Computed values

Calculations on NaMnCr₃S₆ (C2, No. 5) with r2SCAN yield a density ρ of 3.59 g/cm^3, a decomposition energy (negative if stable) of 45 meV per atom and an energy of cohesion of 4.08 eV/atom.
With r2SCAN, we obtain for K₂MnSe₄ (I4̄2d, No. 122) a density ρ of 3.33 g/cm^3, a decomposition energy (negative if stable) of 54 meV per atom and an energy of cohesion of 3.06 eV/atom.
With r2SCAN+rVV10, we obtain for Li₃SbTe₃ (P31m, No. 157) a density ρ of 3.59 g/cm^3, a decomposition energy (negative if stable) of 265 meV per atom and an energy of cohesion of 2.71 eV/atom.
Calculations on LuY₃AgAu₃ (R3̄m, No. 166) (spin-paired calculation) with r2SCAN yield a density ρ of 10.40 g/cm^3, an energy of cohesion of 4.50 eV/atom and a density of states at the Fermi level of 0.54 per eV per atom.
Calculations on Ag₂Sn₂Se₃ (R3̄m, No. 166) with PBE yield a density ρ of 6.44 g/cm^3, a decomposition energy (negative if stable) of 33 meV per atom and an energy of cohesion of 3.01 eV/atom.
With r2SCAN, we obtain for alpha-ruthenium tetraphosphide a density ρ of 4.56 g/cm^3, a decomposition energy (negative if stable) of 359 meV per atom, an energy of cohesion of 4.14 eV/atom and a density of states at the Fermi level of 0.36 per eV per atom. Measurements on RuP4 (P21/c) find a density of 4.86 g/cm³ (r (CdP4 type), 298 K, X-ray density).
With r2SCAN+rVV10, we obtain for LuAlCl₆ (R3, No. 146) a density ρ of 3.44 g/cm^3, a decomposition energy (negative if stable) of 18 meV per atom and an energy of cohesion of 4.25 eV/atom.
Calculations on CsFeCrF₆ (Imma, No. 74) with r2SCAN+U yield a density ρ of 4.15 g/cm^3 and a decomposition energy (negative if stable) of -29 meV per atom.
Calculations on Tl₂WO₄ (thallium tungstate) (I4̄2d, No. 122) with PBE yield a density ρ of 6.27 g/cm^3, a decomposition energy (negative if stable) of 13 meV per atom and an energy of cohesion of 5.21 eV/atom. Experiment gives Tl2WO4 (hexagonal) a density of 7.854 g/cm³.
Calculations on SrMgSn (Pnma) with r2SCAN yield a density ρ of 4.31 g/cm^3, an energy of cohesion of 2.92 eV/atom and a density of states at the Fermi level of 0.02 per eV per atom.
Calculations on CsC₆(N₃) (Cmcm, No. 63) with r2SCAN+rVV10 yield a density ρ of 2.87 g/cm^3, a decomposition energy (negative if stable) of 104 meV per atom, an energy of cohesion of 6.21 eV/atom and a density of states at the Fermi level of 0.00 per eV per atom.
Calculations on BaCaI₃ (Cmc2₁, No. 36) with r2SCAN+rVV10 yield a density ρ of 4.56 g/cm^3, a decomposition energy (negative if stable) of 87 meV per atom and an energy of cohesion of 3.49 eV/atom.
Calculations on Th₂InGa₂ (P4/mbm, No. 127) with r2SCAN yield a density ρ of 9.60 g/cm^3, a decomposition energy (negative if stable) of 5 meV per atom, an energy of cohesion of 4.60 eV/atom and a density of states at the Fermi level of 0.40 per eV per atom.
With r2SCAN, we obtain for KTlSe2 (I-42d) a density ρ of 4.89 g/cm^3, a decomposition energy (negative if stable) of 42 meV per atom and an energy of cohesion of 2.76 eV/atom.
With r2SCAN, we obtain for NbRh₂Zn (Pmmn, No. 59) (spin-paired calculation) a density ρ of 10.36 g/cm^3, an energy of cohesion of 5.22 eV/atom and a density of states at the Fermi level of 0.573 per eV per atom.
Calculations on Rh₂SbTe₂ (C2/m, No. 12) with r2SCAN+rVV10 yield a density ρ of 8.85 g/cm^3, an energy of cohesion of 4.36 eV/atom and a density of states at the Fermi level of 0.33 per eV per atom.